First-principles data

Crystal & Theory & Remark & Result \\
\hline
amorphous (SiO₂)₀.₆₇₁(Y₂O₃)₀.₂₂(CaO)₀.₁₁ & r2SCAN+rVV10 & a learned potential made the glass & cv (harmonic, 500 K) 0.723 kJ/(kg K); cv (harmonic, 600 K) 0.760 kJ/(kg K) \\
amorphous Al42Hf36Y22 oxide & r2SCAN+rVV10 & a learned potential made the glass & mean Born effective charge (BEC) on aluminum atoms 2.88 e; mean Born effective charge (BEC) on hafnium atoms 4.69 e; mean Born effective charge (BEC) on oxygen atoms -2.22 e; mean Born effective charge (BEC) on yttrium atoms 3.74 e \\